Calculated properties

rhombohedral SrAu₂Cu in R3̄m by TASK -> calculated energy gap 0.00 eV
orthorhombic Ta₅Au(100) surface in Cmmm, d_slab = 6.9 Å by MS-B86bl -> calculated energy gap 0.00 eV
rhombohedral Sc₄RuCu₂Ga in R3̄m by HSE06 -> calculated energy gap 0.00 eV
monoclinic Ac₂Cu₂O₅(100) surface in C2/m, d_slab = 12.7 Å by HSE06 -> calculated energy gap 0.00 eV